Calculated properties

| formula | case | theory | remark | Bader charge q of the zinc atom [e] | combined Bader charge of the ligands [e] | outward displacement of the Zn atom [angstrom] | bond length from the Zn atom to its nearest bonded surface atom [angstrom] | number of surface atoms still bonded to the Zn atom |
|---|---|---|---|---|---|---|---|---|
| clean (10-10) facet of wurtzite-structure ZnO | top Zn atom (originally bonded to 3 O) carrying 2 Cl and 1 DME (the surface has 2 H on its O atoms; DME = 1,2-dimethoxyethane), surface area of 1.34 nm² per cell | r2SCAN+rVV10 | a state may be metastable | 1.28 | -1.25 | 1.76 | 2.01 | 2 |